Calculations on ordered Sr0.5Ca0.5B2C2 (P4/mcc, tetragonal) with LDA (remark: doubtful: it includes the strain energy of another functional's geometry) yield an E − E(I422 ordering) of -1.414 meV atom⁻¹.
With r²SCAN, we obtain for TlInAl2Po4 (P4/mcc, tetragonal) an E − E(I422 ordering) of -0.601 meV atom⁻¹.
With MS2, we obtain for ordered Rb0.5K0.5P3 (P4/mcc, tetragonal) (remark: doubtful: it includes the strain energy of another functional's geometry) an E − E(I422 ordering) of -1.952 meV atom⁻¹.